Computed values

Crystal	Space group	Theory	Result
Ti6GaC4	Cmcm, orthorhombic	DFT (r2SCAN)	average net Bader charge per Ti atom 1.55 e; average net Bader charge per Ga atom -1.51 e; average net Bader charge per C atom -1.95 e
Ba2SrGa2As4	C2/m	r2SCAN+rVV10	average net Bader charge per Ba atom 1.33 e; average net Bader charge per Sr atom 1.40 e; average net Bader charge per Ga atom 0.59 e; average net Bader charge per As atom -1.31 e
Ba2AgGe3	Fmmm, orthorhombic	DFT (r2SCAN)	average net Bader charge per Ba atom 1.27 e; average net Bader charge per Ag atom -0.44 e; average net Bader charge per Ge atom -0.70 e
Ta2Ru5SnB2	P4/mbm	DFT (r2SCAN)	average net Bader charge per Ta atom 1.45 e; average net Bader charge per Ru atom -0.60 e; average net Bader charge per Sn atom 0.56 e; average net Bader charge per B atom -0.24 e